Computed values

1. RbRa$_2$Fe$_2$F$_9$ (space group P1): DFT-HSE06 calculated band gap 3.96 eV